DFT results

ordered In<sub>0.5</sub>Al<sub>0.5</sub>Bi [P3m1, no. 156]; DFT (PBE); C<sub>44</sub>: 14.08 GPa; Poisson's ratio (Hill): 0.290; longitudinal wave velocity of the polycrystalline aggregate: 2.978 km/s; transverse acoustic velocity v<sub>T</sub> in polycrystalline form: 1.619 km/s; Debye characteristic temperature from elastic data: 161.9 K
ordered AlP<sub>0.25</sub>As<sub>0.5</sub>Sb<sub>0.25</sub> [P3m1, no. 156]; SevenNet-0 (machine-learned potential); heat of formation: -0.42 eV atom⁻¹